Within r2SCAN+rVV10//rev-vdW-DF2, SiH₃N(CH₃)₂* decomposition to SiH₂N(CH₃)₂* + H* over Ni/Si-terminated NiSi(111) with 2.6 atoms/nm² of predeposited silicon (1.16 nm² cell) (remark: the same calculation in rev-vdW-DF2 missed its lab check on clean surfaces' barriers; the saddle is mainly another motion than the bond's breaking; the clean surface's value is doubtful; it binds differently on the clean surface) is found to have a transition-state energy relative to that on the clean surface, both referenced to the gas phase of 0.70 eV.
the elementary step IrF* → Ir* + F* on Ir(111) in the presence of 16.5 preadsorbed Si* per nm² (1.03 nm² cell) was studied in optB88-vdW//rev-vdW-DF2 (remark: the same calculation in rev-vdW-DF2 missed its lab check on clean surfaces' barriers; the layer has a lower arrangement that the search missed; the barrier may be far too high, as the path may not begin at the reactant's lowest pose; the surface itself rearranges; counts from the reactant's rearranged layer; the top may be too high, as its layer is in a higher form than the reactant's; the layer is metastable), where its transition-state energy relative to that on the clean surface, both referenced to the gas phase equals -2.28 eV.
Within optB88-vdW//rev-vdW-DF2, the reaction NH3* → NH2* + H* on Ru(0001) precovered with 1.9 chd per nm² (1.59 nm² cell, chd: 1,3-cyclohexadiene) (remark: the same calculation in rev-vdW-DF2 missed its lab check on clean surfaces' barriers; the clean surface's cell may differ in width) is found to have a transition-state energy relative to that on the clean surface, both referenced to the gas phase of 0.09 eV.
the reaction MoH2Cp2* + O* → MoH2(cyclo[CCHCHCHCH])(Cp)* + OH* on Mo(110) precovered with 6.8 O per nm² (1.75 nm² cell) was studied in r2SCAN+rVV10//rev-vdW-DF2 (remark: the same calculation in rev-vdW-DF2 missed its lab check on clean surfaces' barriers), where its transition-state energy relative to that on the clean surface, both referenced to the gas phase equals 1.00 eV.
Within rev-vdW-DF2, the reaction SiH2I2* → SiHI2* + H* on Si-terminated CoSi2(111) precovered with 4.0 (Cp) per nm² (1.49 nm² cell) (remark: this method missed its lab check on clean surfaces' barriers; the clean surface's cell may differ in width; the clean surface's value is doubtful) is found to have a transition-state energy relative to that on the clean surface, both referenced to the gas phase of 0.57 eV.
Within RPBE//rev-vdW-DF2, the reaction Rh(acac)(CO)2* + O* → Rh(CH3C(O)CHC(CH2)O)(CO)2* + OH* on Rh(111) precovered with 5.1 O per nm² (1.57 nm² cell, acac: acetylacetonate) (remark: the clean surface's cell may differ in width) is found to have a transition-state energy relative to that on the clean surface, both referenced to the gas phase of 1.63 eV.
Within RPBE//rev-vdW-DF2, the reaction Mo((CH3)3CN)2(N(CH3)2)2* → Mo((CH3)3CN)(N(CH3)2)2* + (CH3)3CN* on Si-terminated tetragonal MoSi2(112) precovered with 15.7 Si per nm² (1.65 nm² cell) (remark: the surface itself rearranges; the layer rearranges into a lower form than its reference; the search may have missed a lower arrangement of the layer; the layer is metastable; the clean surface was searched harder than the layer; only an estimate, as no saddle converged; it binds differently on the clean surface; the clean surface's value is doubtful) is found to have a transition-state energy relative to that on the clean surface, both referenced to the gas phase of -0.54 eV.
Within RPBE//rev-vdW-DF2, the reaction SiH3Cl* → SiH3* + Cl* on Si-terminated C54-TiSi2(111) precovered with 10.3 Cl per nm² (1.36 nm² cell) (remark: the layer has a lower arrangement that the search missed; the barrier may be too high, as the path starts above the reactants' lowest state; the surface itself rearranges; counts from the reactant's rearranged layer; the top may be too high, as its layer is in a higher form than the reactant's; may include a further rebuilding of the surface; the clean surface's value is doubtful) is found to have a transition-state energy relative to that on the clean surface, both referenced to the gas phase of 2.80 eV.
Within RPBE//rev-vdW-DF2, the reaction HCl* → Cl* + H* on Al-terminated θ-CuAl2(001) precovered with 9.6 Cl per nm² (1.46 nm² cell) (remark: the layer has a lower arrangement that the search missed; the surface itself rearranges; may include a further rebuilding of the surface; the clean surface's value is doubtful) is found to have a transition-state energy relative to that on the clean surface, both referenced to the gas phase of 0.86 eV.
the reaction Al(C2H5)3* → Al(C2H5)2* + C2H5* on Al/Ni-terminated NiAl(110) precovered with 5.3 C2H5 per nm² (0.94 nm² cell) was studied in RPBE//rev-vdW-DF2 (remark: counts from the reactant's rearranged layer; the top may be too high, as its layer is in a higher form than the reactant's; it binds differently on the clean surface), where its transition-state energy relative to that on the clean surface, both referenced to the gas phase equals 3.61 eV.